[r²SCAN] tetragonal La2Co2AlSi (P4mm, tetragonal) (remark: without LO-TO splitting): highest zone-center phonon frequency = 358 cm⁻¹
[HSE06] rhombohedral Hf3Te2Se (R32, rhombohedral): computed band gap = 0.0 eV
[PBEsol] monoclinic Li2Al2SSe3 (C2, monoclinic): lowest optical phonon at the zone centre (negative if imaginary) = 78.54 cm⁻¹, mean electronic relative permittivity = 4.949, long-wavelength refractive index (mean over directions) = 2.225
[r²SCAN] tetragonal Ba2Cu2MnO2Se2 (I4/mmm, tetragonal) (remark: without LO-TO splitting): highest zone-center phonon frequency = 415 cm⁻¹
[PBEsol] tetragonal Y2NiAuC (P4/mmm, tetragonal), at the lattice parameters of Y2NiCuC: density of states within about 0.2 eV of the Fermi level = 0.635 states/eV per atom, largest spin moment on one atom = 0.000 μB, Drude plasma energy (mean over directions) = 4.602 eV, Drude plasma energy (in the basal plane) = 4.051 eV, Drude plasma energy (along c) = 5.543 eV, resistivity times mean free path, ρλ (mean over directions) = 11.32 10⁻¹⁶ Ω m²
[LDA] MoSbBi (I4/mmm): computed band gap = 0.0 eV
[HSE06] triclinic MoW3O12 (P1, triclinic): computed band gap = 2.9 eV
[PBEsol] tetragonal Co2B (I4/mcm, tetragonal), at 8 GPa: lowest optical phonon at the zone centre (negative if imaginary) = 173.0 cm⁻¹
[HSE06] rhombohedral Hf2CdC (R3m, rhombohedral): computed band gap = 0.0 eV
[PBEsol] tetragonal B3N2P (I-4m2, tetragonal), +1.5% biaxial strain in (110), no Poisson relaxation: computed smallest direct gap = 1.476 eV
[PBEsol] cubic NbFe4Au (F-43m, cubic): density of states within about 0.2 eV of the Fermi level = 0.556 states/eV per atom, spin polarisation near the Fermi level = -2.65 %, shear modulus (Hill average) = 116.4 GPa, Young's modulus (Hill average) = 299.2 GPa, elastic constant C11 = 370.2 GPa, elastic constant C12 = 162.7 GPa
[r²SCAN] monoclinic Li2HgSiS2Se2 (C2, monoclinic): density = 4.340 g/cm³, mean distance to the nearest neighbour = 2.300 Å, lattice constant a = 12.48 Å, lattice constant b = 5.637 Å, lattice constant c = 5.620 Å, β of the conventional cell = 115.9 °
[PBEsol] Pb3Sn3Se2Te4 (C2/m), -3% biaxial strain in the (010) plane: volume = 29 Å³ per atom
[LDA] tetragonal MoAu2Cu (P4mm, tetragonal): density of states within about 0.2 eV of the Fermi level = 0.543 states/eV per atom
[r²SCAN] tetragonal ZnLa2N2 (I4/mmm, tetragonal): density = 6.825 g/cm³, mean distance to the nearest neighbour = 2.168 Å, lattice constant a = 3.774 Å, lattice constant c = 12.68 Å, mean distance from the Zn site to its 2 nearest neighbours = 1.994 Å
[PBEsol] MgNb2O5 (Cmcm), on the lattice of MgTi2O5: density of states within about 0.4 eV of the Fermi level = 0.347 states/eV per atom
[r2SCAN+rVV10] triclinic Sr4Br3ClI4 (P1, triclinic) (remark: doubtful: the cell and its end members may not have kept one structure): energy of mixing from SrBrI and SrClI in the C2/m structure = 9.782 meV/atom
[LDA] orthorhombic K3F2Br (Immm, orthorhombic), under uniaxial strain of +4.5% in the [100] direction: mean electronic relative permittivity = 2.266, long-wavelength refractive index (mean over directions) = 1.505
[BEEF-vdW] tetragonal Ta2Pt2In (I4/mmm, tetragonal): formation energy = -0.4 eV per atom
[HSEsol] tetragonal W2IrCo (P4/mmm, tetragonal): density of states within about 0.2 eV of the Fermi level = 0.327 states/eV per atom, mean Fermi velocity = 9.003 10⁵ m/s, shear modulus (Hill average) = 195.6 GPa, Young's modulus (Hill average) = 496.6 GPa, elastic constant C11 = 755.5 GPa, elastic constant C12 = 107.9 GPa
[r²SCAN] Nb10SnPb (C2/m), -0.75% uniaxial strain along [100]: computed band gap = 0.0 eV
[HSE06] AgAu2TeSe3Br (Cm) (remark: doubtful: it relaxed to a cell whose proportions differ from the given one's by over 8%): computed band gap = 1.7 eV
[PET-OMAD-S (machine-learned potential)] Pb5Si3 (Amm2): lowest optical phonon at the zone centre (negative if imaginary) = -30.73 cm⁻¹
[PBEsol] orthorhombic SrSn4Se5 (Immm, orthorhombic): volume = 27 Å³ per atom